Ti$_{2}$Al$_{3}$ (P4/m); DFT-PBEsol; elastic modulus C$_{33}$ 184.0 GPa; elastic modulus C$_{44}$ 115.9 GPa; VRH Poisson's ratio 0.212; speed of sound (longitudinal, polycrystalline) 7.793 km s⁻¹; transverse sound velocity v$_{t}$ of the polycrystalline aggregate 4.712 km s⁻¹; Debye temperature (elastic) 619.4 K
wurtzite BeO (P63mc), +2% uniaxial strain along [1-100]; r²SCAN+D3(BJ); strain energy per atom 3.527 meV atom⁻¹; tension-positive uniaxial stress 8.304 GPa